Calculations on Ga diffusing by the vacancy mechanism in tetragonal TiAl3 (titanium trialuminide) [I4/mmm] (occupying the Al lattice site, associated with a missing Al atom) with PBEsol on r2SCAN geometries (remark: the same calculation in r2SCAN missed its lab check; an upper bound) yield an activation energy of diffusion at a fixed vacancy concentration of 0.80 eV.
Calculations on Li diffusing by the vacancy mechanism in tetragonal CuAl2 (copper dialuminide) [I4/mcm] (occupying the Al lattice site, associated with a missing Al atom) with optB86b-vdW on r2SCAN geometries (remark: the same calculation in r2SCAN missed its lab check; an upper bound) yield an activation energy of diffusion at a fixed vacancy concentration of 0.44 eV.